Simulation summary

- gaseous RuOCl2, name: dichlorooxoruthenium: ωB97M-V//ωB97X-D3(BJ) proportion of Ru 4d character in the extra electron's orbital in the optimised anion structure 65 %, proportion of O 2p character in the extra electron's orbital in the optimised anion structure 26 %, proportion of Cl 3p character in the extra electron's orbital in the optimised anion structure 6 %, rms radius of the anion orbital holding the extra electron after geometry relaxation 1.4 Å
- gaseous Ru(CO)2(PMe3), name: dicarbonyl(trimethylphosphine)ruthenium: ωB97M-V//ωB97X-D3(BJ) proportion of Ru 4d character in the extra electron's orbital in the optimised anion structure 37 %, proportion of C 2p character in the extra electron's orbital in the optimised anion structure 21 %, proportion of P 3p character in the extra electron's orbital in the optimised anion structure 9 %, proportion of Ru 5s character in the extra electron's orbital in the optimised anion structure 9 %, proportion of O 2p character in the extra electron's orbital in the optimised anion structure 8 %, proportion of P 3s character in the extra electron's orbital in the optimised anion structure 5 %
- gaseous Ru(O2CH)3, name: tris(formato)ruthenium: ωB97M-V//ωB97X-D3(BJ) proportion of Ru 4d character in the extra electron's orbital in the optimised anion structure 90 %, proportion of O 2p character in the extra electron's orbital in the optimised anion structure 7 %, rms radius of the anion orbital holding the extra electron after geometry relaxation 1.1 Å
- gaseous Ru(allyl), name: (allyl)ruthenium: ωB97M-V//ωB97X-D3(BJ) (remark: a ground state's spin is unsure; spin-contaminated; lacks the spin-orbit correction) proportion of Ru 4d character in the extra electron's orbital in the optimised anion structure 89 %, proportion of Ru 5s character in the extra electron's orbital in the optimised anion structure 6 %, rms radius of the anion orbital holding the extra electron after geometry relaxation 1.2 Å